DFT-PBEsol run on orthorhombic ScTaGaAl in Pmm2, (110)-oriented surface, 7.1 Å thick film (remark: doubtful: the k-mesh, or the interpolation on it, may be too coarse) finished: near-Fermi-level density of states (DOS, window half-width ≈ 0.2 eV) = 0.945 states/eV per atom
DFT-r2SCAN run on CoNiGeSi3, (11-20)-oriented film, around 8 Å in thickness finished: near-Fermi-level density of states (DOS, window half-width ≈ 0.2 eV) = 0.411 states/eV per atom
DFT-PBEsol run on cubic RuTi in Pm-3m, (110)-oriented surface, 12.8 Å thick film finished: near-Fermi-level density of states (DOS, window half-width ≈ 0.2 eV) = 0.606 states/eV per atom
DFT-PBE run on monoclinic MoTe2 in P2_1/m, nanosheet, 2 layers thick (remark: doubtful) finished: near-Fermi-level density of states (DOS, window half-width ≈ 0.2 eV) = 0.290 states/eV per atom
DFT-PBEsol run on Ni4GeSi, (010) film, about 10 Å thick (on the ordered crystal's own axes) finished: near-Fermi-level density of states (DOS, window half-width ≈ 0.2 eV) = 0.625 states/eV per atom
DFT-r2SCAN run on TiMoAl4 in C2/m, (001) surface, 6.0 Å film finished: near-Fermi-level density of states (DOS, window half-width ≈ 0.2 eV) = 0.581 states/eV per atom
DFT-PBEsol run on Fe2As in P4/nmm finished: near-Fermi-level density of states (DOS, window half-width ≈ 0.2 eV) = 0.988 states/eV per atom, spin polarisation in the vicinity of the Fermi level = -72.79 %, maximum site-projected spin moment = 2.165 μ_B; vs expt.: ordered moment = 2.05 μB (for Fe, 290 K, Fe II site)
DFT-PBE run on orthorhombic PdNiSi2 in Pmn2_1 finished: near-Fermi-level density of states (DOS, window half-width ≈ 0.2 eV) = 0.291 states/eV per atom
DFT (LDA) run on cubic ZrGe in Fm-3m, (001)-oriented surface, 10.8 Å thick film finished: near-Fermi-level density of states (DOS, window half-width ≈ 0.2 eV) = 0.231 states/eV per atom
DFT-PBE run on tetragonal WGeSi in I4mm finished: near-Fermi-level density of states (DOS, window half-width ≈ 0.2 eV) = 0.161 states/eV per atom, average Fermi velocity = 4.922 10⁵ m/s
WC run on rock-salt TaC in Fm-3m finished: near-Fermi-level density of states (DOS, window half-width ≈ 0.2 eV) = 0.313 states/eV per atom, average Fermi velocity = 9.594 10⁵ m/s
DFT-PBE run on rhombohedral WSiC2 in R3m finished: near-Fermi-level density of states (DOS, window half-width ≈ 0.2 eV) = 0.404 states/eV per atom, average Fermi velocity = 3.362 10⁵ m/s
PBE+SOC run on rhombohedral Sb, (0001)-oriented surface, 14.7 Å thick film (remark: doubtful) finished: near-Fermi-level density of states (DOS, window half-width ≈ 0.2 eV) = 0.120 states/eV per atom
DFT-PBEsol run on TiMo2RuN2 in Imm2 finished: near-Fermi-level density of states (DOS, window half-width ≈ 0.2 eV) = 0.544 states/eV per atom
DFT-PBEsol run on CsCl-type RhAl, (110)-oriented surface, 12.7 Å thick film finished: near-Fermi-level density of states (DOS, window half-width ≈ 0.2 eV) = 0.327 states/eV per atom
DFT (LDA) run on Cu3Al2, (001)-oriented film, t_film ≈ 10 Å, surface ∥ parent {103}_tet, In replacing the outermost Al (remark: doubtful) finished: near-Fermi-level density of states (DOS, window half-width ≈ 0.2 eV) = 0.329 states/eV per atom
WC run on NiAl, (110)-oriented film, ≈10 Å thick, Al → Sn substitution at the outermost Al sites finished: near-Fermi-level density of states (DOS, window half-width ≈ 0.2 eV) = 0.546 states/eV per atom
DFT-PBEsol run on cubic Ag in Fm-3m, (001)-oriented surface, 10.4 Å thick film finished: near-Fermi-level density of states (DOS, window half-width ≈ 0.2 eV) = 0.260 states/eV per atom
DFT (LDA) run on dhcp Co in P63/mmc, (0001) surface, 4.0 Å film finished: near-Fermi-level density of states (DOS, window half-width ≈ 0.2 eV) = 0.806 states/eV per atom, spin polarisation in the vicinity of the Fermi level = -51.21 %, maximum site-projected spin moment = 1.680 μ_B
DFT (LDA) run on L11 PtPd, (11-20)-oriented surface, 8.4 Å thick film finished: near-Fermi-level density of states (DOS, window half-width ≈ 0.2 eV) = 2.084 states/eV per atom
DFT-r2SCAN run on hexagonal BaTaS3 in P6_3/mmc, (10-10)-oriented surface, 5.9 Å thick film (remark: doubtful) finished: near-Fermi-level density of states (DOS, window half-width ≈ 0.2 eV) = 0.283 states/eV per atom
DFT-PBEsol run on orthorhombic FeB4, (010)-oriented surface, 5.3 Å thick film finished: near-Fermi-level density of states (DOS, window half-width ≈ 0.2 eV) = 0.500 states/eV per atom
RPBE run on RhCo in P-6m2 finished: near-Fermi-level density of states (DOS, window half-width ≈ 0.2 eV) = 1.086 states/eV per atom, average Fermi velocity = 3.633 10⁵ m/s, spin polarisation in the vicinity of the Fermi level = -26.07 %, maximum site-projected spin moment = 1.974 μ_B
LDA (VWN) run on bcc In, (110)-oriented surface, 5.4 Å thick film (remark: doubtful) finished: near-Fermi-level density of states (DOS, window half-width ≈ 0.2 eV) = 0.706 states/eV per atom
DFT-PBEsol run on cubic Au3Zn in Pm-3m, (111)-oriented surface, 4.6 Å thick film (remark: doubtful: the k-mesh, or the interpolation on it, may be too coarse) finished: near-Fermi-level density of states (DOS, window half-width ≈ 0.2 eV) = 0.451 states/eV per atom
DFT-PBEsol run on trigonal PtSTe in P3m1, (11-20)-oriented surface, 5.8 Å thick film (remark: doubtful) finished: near-Fermi-level density of states (DOS, window half-width ≈ 0.2 eV) = 0.287 states/eV per atom
DFT-PBEsol run on tetragonal MgAg3 in I4/mmm finished: near-Fermi-level density of states (DOS, window half-width ≈ 0.2 eV) = 0.285 states/eV per atom, average Fermi velocity = 12.84 10⁵ m/s
DFT-r2SCAN run on hexagonal ZrWN2 in P-6m2 finished: near-Fermi-level density of states (DOS, window half-width ≈ 0.2 eV) = 0.380 states/eV per atom, average Fermi velocity = 6.167 10⁵ m/s
WC run on tetragonal NaYBi in I4/mmm finished: near-Fermi-level density of states (DOS, window half-width ≈ 0.2 eV) = 0.450 states/eV per atom
vdW-DF-cx run on B2 HfRu finished: near-Fermi-level density of states (DOS, window half-width ≈ 0.2 eV) = 0.233 states/eV per atom, average Fermi velocity = 7.148 10⁵ m/s
DFT-PBE run on B2 CoFe, (110)-oriented surface, 7.9 Å thick film finished: near-Fermi-level density of states (DOS, window half-width ≈ 0.2 eV) = 0.669 states/eV per atom, spin polarisation in the vicinity of the Fermi level = -58.58 %, maximum site-projected spin moment = 2.840 μ_B
r²SCAN+rVV10 run on monoclinic TiGeSi in C2/c, (001)-oriented surface, 6.5 Å thick film finished: near-Fermi-level density of states (DOS, window half-width ≈ 0.2 eV) = 0.886 states/eV per atom